tetragonal Ir2Mg5Pt (space group I41/amd), compare: mixture; RPBE against the same mixture; E_RPBE(compound) − E_RPBE(competing-phase mixture): 49 meV atom⁻¹
monoclinic BeN2Zr (space group P21/c); r²SCAN; net spin moment: 0.00 μ_B/atom
cubic K3RbS2 (space group Pn-3m); r²SCAN+rVV10; volume per atom: 34.6 Å^3/atom
filled skutterudite BaFe4P12; r²SCAN; net spin moment: 0.08 μ_B/atom
tetragonal Co3Sn2Zr2 (space group P-4m2); r²SCAN; volume per atom: 17.0 Å^3/atom
monoclinic CoO7Si2Sr2 (space group C2/c); r²SCAN+U; volume per atom: 13.7 Å^3/atom
cubic CdF3Na (space group Im-3); r²SCAN; formation energy per atom: -2.61 eV/atom
rhombohedral Sb2Te3 (space group R-3m); PBE; crystal density: 6.04 g/cm³; E_hull (compound itself excluded from the hull): -34 meV atom⁻¹; cohesion energy: 2.66 eV/atom [experiment: density 6.5 g/cm³ (rhombohedral), cohesive energy 2.53 eV per atom (heats of formation)]